* 3C-SiC, point defect Zr_C: r²SCAN shortest Zr–Si bond length, q = +4 2.38 Å, off-center displacement of Zr (charge state +4) 1.06 Å, shortest Zr–Si bond length, q = +3 2.39 Å, off-center displacement of Zr (charge state +3) 0.98 Å, shortest Zr–C bond length, q = +2 2.20 Å, off-center displacement of Zr (charge state +2) 1.27 Å
* diamond cubic Si in Fd3̄m, cubic, point defect Zr_Si: DD-RSH-CAM shortest Zr–Si bond length, q = +2 2.60 Å, off-center displacement of Zr (charge state +2) 0.96 Å, shortest Zr–Si bond length, q = +1 2.57 Å, off-center displacement of Zr (charge state +1) 0.90 Å, shortest Zr–Si bond length, q = 0 2.52 Å, off-center displacement of Zr (charge state 0) 0.96 Å